First-principles data

Crystal  Symmetry  Method  Remark  Result
Cs2MnCl6  Fm-3m, #225  r2SCAN+rVV10  -  maximum on-site magnetic moment 2.91 μB; magnetic polarization J 0.00 T; energy by which FM order is favored over the best competing order -2 meV per magnetic atom
Rh2FeAl  Fm-3m, #225  r2SCAN  -  maximum on-site magnetic moment 3.44 μB; magnetic polarization J 0.99 T; Fermi-level spin polarization magnitude 77 %; energy by which FM order is favored over the best competing order 39 meV per magnetic atom
Cs2RbFeF6  Fm-3m  r2SCAN+U  the magnetic order is undecided  maximum on-site magnetic moment 4.10 μB; magnetic polarization J 0.30 T; energy by which FM order is favored over the best competing order 0.0 meV per magnetic atom
Li3Fe2O5  C2/m  r2SCAN  -  maximum on-site magnetic moment 3.45 μB; magnetic polarization J 0.00 T; energy by which FM order is favored over the best competing order -147 meV per magnetic atom
VAlB4  Immm, #71  r2SCAN  -  maximum on-site magnetic moment 0.86 μB; magnetic polarization J 0.00 T; Fermi-level spin polarization magnitude 0.0 %; energy by which FM order is favored over the best competing order -39 meV per magnetic atom
ScZr3Cd4  Im-3m, #229  r2SCAN  -  maximum on-site magnetic moment 0.30 μB; magnetic polarization J 0.06 T; Fermi-level spin polarization magnitude 22 %; energy by which FM order is favored over the best competing order 24 meV per magnetic atom
Ir2MnGa  Fm-3m  r2SCAN  -  maximum on-site magnetic moment 3.78 μB; magnetic polarization J 0.00 T; Fermi-level spin polarization magnitude 0.0 %; energy by which FM order is favored over the best competing order -19 meV per magnetic atom
monoclinic MoO2  P21/c  r2SCAN  the magnetic order is undecided  maximum on-site magnetic moment 0.25 μB; magnetic polarization J 0.00 T; Fermi-level spin polarization magnitude 0.0 %; energy by which FM order is favored over the best competing order -3.1 meV per magnetic atom
Zr3Cu4Zn  Im-3m  r2SCAN  the magnetic order is undecided  maximum on-site magnetic moment 0.09 μB; magnetic polarization J 0.05 T; Fermi-level spin polarization magnitude 19 %; energy by which FM order is favored over the best competing order 1 meV per magnetic atom
La3Ru4I  P-6m2, #187  r2SCAN+rVV10  -  maximum on-site magnetic moment 0.47 μB; magnetic polarization J 0.00 T; Fermi-level spin polarization magnitude 0.0 %; energy by which FM order is favored over the best competing order -7.8 meV per magnetic atom
titanium phosphide (TiP)  P-6m2, #187  r2SCAN  -  maximum on-site magnetic moment 0.56 μB; magnetic polarization J 0.31 T; Fermi-level spin polarization magnitude 10 %; energy by which FM order is favored over the best competing order 68.7 meV per magnetic atom
BaSm2NiO5  Immm, #71  r2SCAN+U  4f moments left out  maximum on-site magnetic moment 1.61 μB; magnetic polarization J 0.00 T; energy by which FM order is favored over the best competing order -54 meV per magnetic atom
Ti3InH  R-3m, #166  r2SCAN  the magnetic order is undecided  maximum on-site magnetic moment 0.08 μB; magnetic polarization J 0.07 T; Fermi-level spin polarization magnitude 10 %; energy by which FM order is favored over the best competing order 1.5 meV per magnetic atom
HfFeC2  Amm2, #38  r2SCAN  -  maximum on-site magnetic moment 0.97 μB; magnetic polarization J 0.00 T; Fermi-level spin polarization magnitude 0.0 %; energy by which FM order is favored over the best competing order -34 meV per magnetic atom
ArZrCl3  P63/mmc  r2SCAN+rVV10  -  maximum on-site magnetic moment 0.07 μB; magnetic polarization J 0.01 T; Fermi-level spin polarization magnitude 10 %
CrSb2S4Br  C2/m  r2SCAN+rVV10  -  maximum on-site magnetic moment 2.77 μB; magnetic polarization J 0.00 T; energy by which FM order is favored over the best competing order -3 meV per magnetic atom